We ran r2SCAN on the (111) surface of L12 Pt3Fe (Pm-3m) (4.5 Å film) (remark: not the ground state) and found that its work function is 5.36 eV.
When a (10-10) film of zirconium nitride (ZrN) (thickness ≈ 8 Å, V substituted for the outermost Zr) is calculated with PBEsol, the work function is 3.15 eV.
When the (001) surface of rutile iridium oxide (4.7-Å-thick slab) is calculated with PBE, the work function is 4.68 eV.
We ran PBEsol on the (100) surface of MoSi₆W₂ (Fmmm) (4.5-Å-thick slab) and found that its work function is 4.60 eV.